Calculated properties

Calculations on the CuPt-type In₀.₅Al₀.₅P(112̄0) surface (4.0 Å thick film) with HSE06@PBE yield an ionisation energy of 6.20 eV.
Calculations on the (11-20) surface of SnGeSeTe (R3m) (4.2 Å film) with optB88-vdW yield an ionisation energy of 5.10 eV.
With PBEsol+D3, we obtain for a freestanding sheet of Sb₂Te₃ (R3̄m, #166) (thickness 1 layer) an ionisation energy of 4.80 eV.
Calculations on the (010) surface of ZrO2 (Pca21) (10.2 Å film) with PBE yield an ionisation energy of 7.01 eV.
With PBE, we obtain for a freestanding sheet of Sb₂Se₂Te (-1.5% in-plane biaxial strain) (remark: doubtful) an ionisation energy of 5.40 eV.
With HSE03, we obtain for the TiSnS₄(110) surface (Imma, #74) (5.0 Å thick film) an ionisation energy of 6.43 eV.
Calculations on a freestanding sheet of Si₃H (P3̄m1, #164) (thickness 1 layer) with HSEsol yield an ionisation energy of 5.03 eV.
Calculations on a sheet of WSeS (P-3m1) (3 layers) with LAK (remark: doubtful) yield an ionisation energy of 4.58 eV.
With r2SCAN, we obtain for a freestanding sheet of β-GaS (P6₃/mmc, #194) (thickness 1 layer) an ionisation energy of 6.57 eV. As measured, GaS (P63/mmc) has an ionisation energy of 6.5 eV.
With PBE, we obtain for the (010) surface of Ge5Si (Imm2) (6.0 Å film, hydrogen-capped) an ionisation energy of 4.75 eV.
With PBEsol, we obtain for the ordered Mg₀.₅Zn₀.₅Se(112̄0) surface (R3m, #160) (6.1 Å thick film) an ionisation energy of 5.82 eV.
With PBE+D3(BJ), we obtain for the 3C-SiC(110) surface (F4̄3m, #216) (H-terminated 6.2 Å slab) an ionisation energy of 5.17 eV.
With PBEsol, we obtain for a freestanding sheet of ZrSn₂S₆ an ionisation energy of 6.58 eV.
Calculations on the rock salt BaSe(001) surface (13.1 Å thick film) with TPSS yield an ionisation energy of 4.20 eV. Experimentally, BaSe (cubic, Fm-3m) has an ionisation energy of 4.7 eV (298 K, photoelectric threshold).
Calculations on the SnSi₂(112̄0) surface (P3m1, #156) (H-terminated 8.2 Å slab) with HSE06@PBE yield an ionisation energy of 4.98 eV.
Calculations on a freestanding sheet of ordered Hf₀.₅Zr₀.₅S₂ (C2/m, #12) (thickness 1 layer) with HSE06 yield an ionisation energy of 6.94 eV.
With PBEsol, we obtain for the trirutile-type MgTa₂O₆(001) surface (9.2 Å thick film) an ionisation energy of 7.56 eV.
Calculations on a freestanding sheet of Sn₃S₂Se₄ (Cm, #8) (2 ML) with r2SCAN+D3(BJ) (remark: doubtful) yield an ionisation energy of 6.17 eV.
With PBEsol, we obtain for the GaInO₃(0001) surface (R3̄, #148) (9.4 Å thick film) an ionisation energy of 6.44 eV.
Calculations on the Mg₂SnO₄(010) surface (Pbam, #55) (9.8 Å thick film) with PBE yield an ionisation energy of 6.76 eV.
With PBEsol, we obtain for the tetragonal Cu₂HgI₄(101) surface (5.6 Å thick film) an ionisation energy of 5.37 eV.
With SCAN, we obtain for a (112̄0)-cut slab of LaLuO₃ (~8 Å thick, indexed on the ordered crystal's axes, outermost La replaced by Y) an ionisation energy of 4.67 eV.
Calculations on the ordered Na₀.₅Li₀.₅S(010) surface (C2/m, #12) (6.9 Å thick film) with PBE yield an ionisation energy of 4.52 eV.
Calculations on a freestanding sheet of WSTe (R3m, #160) (2 ML) with PBE0@PBE (remark: doubtful) yield an ionisation energy of 3.77 eV.
With rSCAN, we obtain for a (001)-cut slab of CsI (thickness ≈ 12 Å, Ag substituted for the outermost Cs) an ionisation energy of 6.72 eV.
With rSCAN, we obtain for the cubic SrF₂(111) surface (Fm3̄m, #225) (16.6 Å thick film) an ionisation energy of 8.17 eV. Measurements on SrF2 (Fm-3m) find an ionisation energy of 10.96 eV (printed as work function, Fermi energy plus half the gap).
With PBEsol+D3(BJ), we obtain for a sheet of SnSb2Se2Te2 (R3m) (1 layer) (remark: doubtful) an ionisation energy of 5.08 eV.
With rev-vdW-DF2, we obtain for a freestanding sheet of BN (P6̄m2, #187) (3 ML) an ionisation energy of 5.95 eV.
Calculations on the SnGeSi(100) surface (Ima2, #46) (H-terminated 6.2 Å slab) with r2SCAN yield an ionisation energy of 4.77 eV.
Calculations on the Hg₂ZnTe₃(010) surface (Imm2, #44) (6.9 Å thick film) with r2SCAN yield an ionisation energy of 5.21 eV.
Calculations on the (11-20) surface of AlBNP (P3m1) (7.9 Å film) with PBE yield an ionisation energy of 5.21 eV.
With r2SCAN+D4, we obtain for a (001)-cut slab of SrH₂ (thickness ≈ 14 Å, Cl substituted for the outermost H) an ionisation energy of 5.85 eV.